## ZrVGe2 [Cmmm]
r2SCAN results
site magnetic moment (max.): 1.27 Bohr magnetons
saturation magnetisation μ_0M_s: 0.00 T
abs((N_↑ − N_↓)/(N_↑ + N_↓)) at EF: 4 %
energetic preference for ferromagnetism over the lowest-lying alternative ordering: -33 meV per magnetic atom

## CuCoSe2 [I-42d]
r²SCAN+rVV10 results
site magnetic moment (max.): 2.07 Bohr magnetons
saturation magnetisation μ_0M_s: 0.00 T
abs((N_↑ − N_↓)/(N_↑ + N_↓)) at EF: 0.00 %
energetic preference for ferromagnetism over the lowest-lying alternative ordering: -5.5 meV per magnetic atom

## NaFe5O8 [Cm]
r²SCAN+U results
site magnetic moment (max.): 3.93 Bohr magnetons
saturation magnetisation μ_0M_s: 0.00 T
energetic preference for ferromagnetism over the lowest-lying alternative ordering: -214 meV per magnetic atom

## V2MoS6 [P6_3/mmc]
r²SCAN+rVV10 results
remark: the magnetic order is undecided
site magnetic moment (max.): 0.96 Bohr magnetons
saturation magnetisation μ_0M_s: 0.14 T
abs((N_↑ − N_↓)/(N_↑ + N_↓)) at EF: 6 %
energetic preference for ferromagnetism over the lowest-lying alternative ordering: 0.0 meV per magnetic atom

## RhNb2O7 [P1]
r²SCAN+rVV10 results
site magnetic moment (max.): 0.41 Bohr magnetons
saturation magnetisation μ_0M_s: 0.00 T
energetic preference for ferromagnetism over the lowest-lying alternative ordering: -18 meV per magnetic atom

## CdTi2Se4 [C2/m]
r2SCAN results
remark: the magnetic order is undecided
site magnetic moment (max.): 0.81 Bohr magnetons
saturation magnetisation μ_0M_s: 0.15 T
abs((N_↑ − N_↓)/(N_↑ + N_↓)) at EF: 99 %
energetic preference for ferromagnetism over the lowest-lying alternative ordering: 2 meV per magnetic atom

## Ca7B2 [C2/m]
r2SCAN results
site magnetic moment (max.): 0.04 Bohr magnetons
saturation magnetisation μ_0M_s: 0.00 T
abs((N_↑ − N_↓)/(N_↑ + N_↓)) at EF: 0.00 %

## V(AsO4)F [P2/c]
r²SCAN+U+rVV10 results
site magnetic moment (max.): 0.81 Bohr magnetons
saturation magnetisation μ_0M_s: 0.00 T
energetic preference for ferromagnetism over the lowest-lying alternative ordering: -7 meV per magnetic atom

## MgCr3S4 [C2/c]
r2SCAN results
site magnetic moment (max.): 3.36 Bohr magnetons
saturation magnetisation μ_0M_s: 0.00 T
energetic preference for ferromagnetism over the lowest-lying alternative ordering: -66 meV per magnetic atom

## InAlNbSe5 [C2]
r²SCAN+rVV10 results
site magnetic moment (max.): 0.52 Bohr magnetons
saturation magnetisation μ_0M_s: 0.00 T
abs((N_↑ − N_↓)/(N_↑ + N_↓)) at EF: 0.00 %
energetic preference for ferromagnetism over the lowest-lying alternative ordering: -6 meV per magnetic atom

## Fe2Ga2VO8 [P2_1/m]
r²SCAN+U results
site magnetic moment (max.): 3.96 Bohr magnetons
saturation magnetisation μ_0M_s: 0.00 T
energetic preference for ferromagnetism over the lowest-lying alternative ordering: -87 meV per magnetic atom

## Sr2FeRuO6 [C2/m]
r²SCAN+U results
site magnetic moment (max.): 3.92 Bohr magnetons
saturation magnetisation μ_0M_s: 0.00 T
energetic preference for ferromagnetism over the lowest-lying alternative ordering: -68 meV per magnetic atom

## Fe3Sb2 [P-6m2]
r²SCAN+rVV10 results
site magnetic moment (max.): 2.81 Bohr magnetons
saturation magnetisation μ_0M_s: 1.05 T
abs((N_↑ − N_↓)/(N_↑ + N_↓)) at EF: 40 %
energetic preference for ferromagnetism over the lowest-lying alternative ordering: 22 meV per magnetic atom

## BaRu2O5 [P-3m1]
r2SCAN results
remark: the magnetic order is undecided
site magnetic moment (max.): 1.20 Bohr magnetons
saturation magnetisation μ_0M_s: 0.00 T
abs((N_↑ − N_↓)/(N_↑ + N_↓)) at EF: 0.00 %
energetic preference for ferromagnetism over the lowest-lying alternative ordering: -4 meV per magnetic atom

## Gd2Mn2O7 [Imma]
r²SCAN+U results
site magnetic moment (max.): 6.87 Bohr magnetons
saturation magnetisation μ_0M_s: 1.87 T
energetic preference for ferromagnetism over the lowest-lying alternative ordering: 2 meV per magnetic atom

## Ni2MnSe3 [Pmmn]
r²SCAN+rVV10 results
site magnetic moment (max.): 3.62 Bohr magnetons
saturation magnetisation μ_0M_s: 0.00 T
abs((N_↑ − N_↓)/(N_↑ + N_↓)) at EF: 0.00 %
energetic preference for ferromagnetism over the lowest-lying alternative ordering: -14 meV per magnetic atom